formula & system & functional & remark & ²⁷Al isotropic hyperfine coupling constant [MHz] & ²⁷Al anisotropic hyperfine constant b (A∥ = a + 2b) [MHz] \\
\hline
α-Al2O3 & substitutional Na on the Al site (NaAl), charge -1, spin 1/2, about C1 symmetry, nucleus: Al with 6 O at 1.86 to 1.97 Å, 2.92 Å from the atom with the most spin & PBEsol on HSE06 geometries & the isotropic part lacks core polarization & -6.46 & 0.54 \\